Computed values

Within HSE06, monoclinic Y₆PdTe₅ in #12 is found to have a calculated band gap with spin-orbit coupling of 0.00 eV.
Within r2SCAN, monoclinic Mo₆Fe₃PtN₂ in #4 is found to have a calculated band gap with spin-orbit coupling of 0.00 eV.
Within r²SCAN+rVV10, CsGa2Bi2 in I4/mmm is found to have a calculated band gap with spin-orbit coupling of 0.00 eV.
monoclinic Hf₄GeAs₇ in #6 was studied in r2SCAN, where its calculated band gap with spin-orbit coupling equals 0.00 eV.